{"compound": "Ca3Ga2Ge4O14", "space_group": "C2, no. 5", "method": "DFT-r2SCAN", "bulk modulus [GPa]": 117}
{"compound": "Ba4CeTiO8", "space_group": "Cmmm, no. 65", "method": "DFT-r2SCAN", "bulk modulus [GPa]": 108}
{"compound": "BaPt2P3", "space_group": "P21/c, no. 14", "method": "r2SCAN+rVV10", "bulk modulus [GPa]": 98}
{"compound": "Li3CuMg8In4S16", "space_group": "Cm, no. 8", "method": "DFT-r2SCAN", "bulk modulus [GPa]": 52}